{"formula": "In2GaAlSbAs3", "sg": "Pmm2, orthorhombic", "case": "-1% strain applied along the [010] axis", "xc": "PW91", "average volume per atom [Å^3/atom]": 28}